| Crystal | Space group | Case | Method | Remark | Result |
|---|---|---|---|---|---|
| 4H-SiC | P63mc | P on Si's site next to interstitial F, 4H polytype, charge +1, spin 1/2, on the quasi-cubic site of Si, about C1 symmetry, nucleus: Si with 4 C at 1.83 to 1.88 Å, 1.83 Å from the atom with the most spin | r²SCAN on HSE06 geometries | this charge is never the stable one | net spin within the atom's Voronoi cell 0.009 electrons |
| amorphous indium gallium zinc oxide with an atomic ratio of In:Ga:Zn = 3:2:1 | - | Ga atom (bonded to 5 O at 1.86 to 1.98 Å), pristine structure from quench run 7 | DFT-r2SCAN | such values missed their lab check; a learned potential made the glass; the sign means little, as η is near 1 | nuclear quadrupole coupling constant C_Q of ⁷¹Ga 8.4 MHz; quadrupole asymmetry parameter η 0.91 |
| α-cristobalite SiO2(101) with 4.9 single silanols per nm² | - | C atom (in C2H7GaN; bonded to 3 H and C) of the adsorbed product of the step O-GaEt2* + NH3 → O-GaEt(NH2)* + C2H6 (earlier: GaEt3 binds at O-H and loses Et as C2H6), coverage 0.61 per nm² | r²SCAN ΔSCF on r²SCAN+rVV10 geometries | not checked against measurements; the product may have lower forms | C 1s core-level shift with respect to C bound to 3 H and one C in gas-phase triethylgallium 0.00 eV; initial-state part of the C 1s shift (relative to C bonded to 3 H and C in gaseous GaEt3) 0.60 eV; final-state C 1s core-level shift contribution relative to the C bonded to 3 H and C in free GaEt3 molecules -0.60 eV |
| TiN | Fm-3m | ordered alloy formed by replacing 1 out of every 8 N atoms with S, neutral Ti8N7S cell of symmetry Fm-3m, in tension along [100], other stresses relaxed | DFT-PBEsol | not checked against measurements; earlier instabilities weren't tested; the pure host has one before its peak | ideal tensile strength (first maximum of the true stress) 30.9 GPa; ε_eng at peak tensile stress 15 %; change in ideal tensile strength relative to the pure host -7.1 % |
| HfZrO4 | Pc | substitutional iron impurity at the hafnium site, net magnetization 4 μB (q = +2), 5 μB (q = +1), metastable geometry for q = +2 | DFT-r2SCAN | the same atoms are lower as another defect; may be a broken-symmetry spin state; the spin is unsure | total mass-weighted distortion ΔQ (+2/+1) 2.90 amu^½ Å; max. atomic displacement, +2/+1 0.42 Å |
| interstitial oxygen close to the interface of a-Al2O3 on 1L MoS2 | - | site 2.1 Å deep on the a-Al2O3 side of interface 1, coordination 1 Al + 1 O for q = +2, 2 Al + 1 H for q = -2 | TASK | one site in one model; the defect moves or rebonds away from this site; the same calculation in HSE06 missed its lab check | effective correlation energy U_eff at charge state -1 -1.07 eV |
| AlN(0001) surface with 3/4 of the topmost Al atoms terminated by OH and the remaining 1/4 by H2O | - | Si atom (bonded to 2 H and 2 Cl, and to O of the surface) of intact adsorbed SiH2Cl2, 1.00 nm⁻² coverage | r²SCAN on r²SCAN+rVV10 geometries | the slab has an unscreened polarization field; the surface is metastable, as it has a lower form; at best metastable, as a reacted form is lower; a bond of the surface opens | Q_Bader of Si (ground state) 2.85 e; Bader charge on Si in the core-hole state, including the charge of the hole 2.26 e; change in adsorbate Bader electron population from the ground state to the core-hole state (overestimates electron transfer) 0.27 |
| diffusion of the pair of substitutional Ti and a vacancy on Si sites in bulk C11b WSi2 | - | - | DFT-PBEsol | not checked against measurements | migration energy 1.24 eV |
| cubic Y2O3 | Ia-3 | substitutional aluminum impurity at the yttrium site complexed with a substitutional germanium impurity at the yttrium site, defect charge -1, 6-fold Y site (Y–O 2.25–2.33 Å) and 6-fold Y site (Y–O 2.28 Å) | DFT-r2SCAN | - | Bader charge on a single O atom at 1.6 Å from the defect centre, the lower of 2 distinct values there -1.56 e; q_Bader(O) for one atom 1.6 Å from the defect center (higher of 2 distinct values at this distance) -1.40 e; Bader atomic charge at a single O site (distance to defect centre: 2.5 Å) -1.57 e; Bader atomic charge at a single O site (distance to defect centre: 2.8 Å) -1.58 e; Bader atomic charge at a single Y site (distance to defect centre: 2.8 Å) 2.20 e; Bader atomic charge at a single O site (distance to defect centre: 3.0 Å) -1.43 e |
| alpha-Al2O3 | R-3c | C on Al's site next to a vacancy of O, net spin 1 μB at charge +2 and 0 μB at charge +1 | DFT-r2SCAN | one charge is never the lowest (negative U); a lower electronic state was found; such energies were too low in their lab check | vertical photoluminescence energy for electron capture at charge +2 2.14 eV; vertical hole photoionization energy of the defect in charge state +2 5.01 eV |
| single Sr atom on freestanding 1H-MoSe2 monolayer with an Se divacancy formed by removing the top and bottom Se atoms of one column | - | - | r²SCAN+rVV10 | this method missed its lab check | binding energy at the most stable site, relative to the free atom (positive = bound) 3.75 eV; relative energy of the permeation transition state (reference: isolated atom) 0.28 eV; E_f at the lowest-energy site (μ_Sr = bulk Sr) -1.77 eV; saddle-point energy for Sr permeation through the sheet, relative to bulk Sr 2.26 eV; energy of the most strongly bound site measured from the adatom state on the pristine sheet -2.29 eV; energy change from an adatom on the pristine sheet to the transition state for crossing the sheet 1.74 eV |
| V_O–H complex near the o-HfO2(100)/a-SiO2 interface | - | d = 0.7 Å from interface 1, in the o-HfO2 region | DFT-HSE06 | one site in one model; the defect moves or rebonds away from this site; the passivant doesn't stay bonded at the defect; its depth differs with its charge; not checked against measurements | binding energy (positive if bound) relative to interstitial H 6.1 Å into the orthorhombic HfO2 (Fermi level at the VBM of orthorhombic HfO2) 0.57 eV; binding energy (positive if bound) relative to interstitial H 6.1 Å into the orthorhombic HfO2 (Fermi level at mid-gap of orthorhombic HfO2) 0.57 eV |
| otherwise H-passivated Si(001)-2×1 surface with rebonded SB steps | - | reaction CH3* + H* → CH4(g) (recombinative desorption) at two neighbouring rebonded atoms at a step's foot (Si-CH3 and Ge-H), 4.73 nm² slab cell | transition-state theory on rev-vdW-DF2//r²SCAN+rVV10 | r2SCAN+rVV10 missed its lab check on barriers; a state with two lone dangling bonds may have a lower, spin-polarized form | decadic logarithm of the kinetic constant for passing over the barrier, k in s⁻¹, at 400 °C -4.8; decadic logarithm of the kinetic constant for passing over the barrier, k in s⁻¹, at 600 °C -0.6; decadic logarithm of the kinetic constant for passing over the barrier, k in s⁻¹, at 800 °C 2.0; decadic logarithm of the kinetic constant for passing over the barrier, k in s⁻¹, at 1000 °C 3.8 |
| amorphous indium-gallium oxide (2:1 In:Ga) | - | In atom (bonded to 5 O at 2.08 to 2.22 Å), pristine structure from quench run 7 | HSE06 on r²SCAN geometries | such values missed their lab check, which had only other elements; a learned potential made the glass | ¹¹⁵In nuclear quadrupole coupling constant (C_Q) 84 MHz |
| molecule of N2 occupying an interstice in an amorphous oxide of Ga and Zn in the atomic ratio 2:1 | - | relative to N2 gas with E_F at the conduction band minimum, for a void-adjacent site whose q = 0 configuration is molecular N2 with neither N metal-bound | HSE06 (relaxed in HSE06) | a learned potential made the glass; not checked against measurements; without dispersion; one site in one model | E_f (q = 0) 1.04 eV |
| the aqueous cleavage of the Ti-O bond of Ti(OSiH3)2(OH)-OSiH3 (a cluster model of a silicate of Ti) by HF2⁻ | - | 3 further explicit waters, etchant at 1 mol/L, a path on which the metal first binds the new group | PBE0-D3(BJ)/SMD//B3LYP-D4 | this method missed its lab check; includes the metal's uptake of water; the metal may hold too few waters; forms with a further bridge, which can be much lower, were left out | G_rel of intermediate 3 (bond intact, new non-H2O ligand on metal, zero at separated reactants, 25 °C) -9.4 kJ mol⁻¹; free energy of the product complex with respect to the isolated reactants at 25 °C -14.8 kJ mol⁻¹ |
| Au solute at the Σ3 (112)[1-10] STGB in fcc Cu | - | one impurity atom per 0.63 nm² | DFT-PBEsol | only its sign in r2SCAN was checked against measurements | Rice-Wang embrittlement energy per solute atom, signed negative for embrittlers and positive for cohesion enhancers, solute not redistributed after cleavage -0.26 eV |
| elementary step SiH3SiHSiH3* + * → SiH3SiH* + SiH3* on Si-terminated Mo5Si3(110) | - | - | optB88-vdW//rev-vdW-DF2 | not checked against measurements | energy change of the surface reaction, each species adsorbed on its own -0.97 eV |
| Ta-site Zn in amorphous Ru50Ta50 | - | sample mean, one value per site | RPBE on r²SCAN geometries | not checked against measurements; a learned potential made the glass; only 2 sites gave a value; sites were chosen for an easy hop of the host's atom | E_b(solute–V_Ta), neighbouring pair, positive for attraction 0.05 eV; activation barrier for a jump into an adjacent vacant Ta site 0.23 eV |
| parallel bilayer of H-WTe2 on HfS2 sliding from AbC AbA to AbC BcB stacking | - | stacking listed bottom to top, anions in uppercase, layers strained to a common in-plane lattice constant | optB86b-vdW | not checked against measurements | lattice parameter 3.567 Å |
| amorphous Ga-Zn oxide (Ga:Zn = 1:2) | - | O atom (bonded to 1 Ga and 3 Zn; 2.74 Å from the defect) at an O vacancy holding one H (charge -1; as H on metal; the missing O was bonded to 1 Ga and 3 Zn; nearest metals Ga at 1.8 Å, Zn at 2.1 Å, Zn at 2.2 Å, Zn at 2.8 Å and Zn at 3.2 Å) | LAK on r²SCAN geometries | such values missed their lab check; a learned potential made the glass; metals trap two of the electrons, and in HSE06 such forms are almost never as stable as charge +1 | NQCC C_Q for ¹⁷O 2.72 MHz |
| ScAl | Pm-3m | isolated [110] nanowire with a diameter of 1.01 nm, made, wire stoichiometry Al10Sc10, 20 atoms in the 1D unit cell, temperature 300 K, axial current flow | RPBE on rescaled r²SCAN geometries | not checked against measurements; very sensitive to the Fermi level | ballistic Landauer conductance at μ − E_F = -0.2 eV 2.28 G₀; ballistic Landauer conductance at μ − E_F = -0.1 eV 2.88 G₀; ballistic Landauer conductance at μ − E_F = +0.1 eV 2.96 G₀; ballistic Landauer conductance at μ − E_F = +0.2 eV 3.38 G₀ |
| gaseous TeMe(SMe) | - | name: (methanethiolato)(methyl)tellurium | G0W0@ωB97X-D3(BJ)//ωB97X-D3(BJ) | - | binding energy of the occupied level numbered 1 from the HOMO, degenerate sets counted once 8.1 eV |
| Si2H6 adsorbed on (100)-oriented, Co/Si-terminated CoSi after prior adsorption of 4.3 PF3 per nm² | - | simulation cell of 1.17 nm² in the surface plane | rev-vdW-DF2 | this method missed its lab check on clean surfaces | adsorption energy, with more negative values meaning stronger binding -1.12 eV |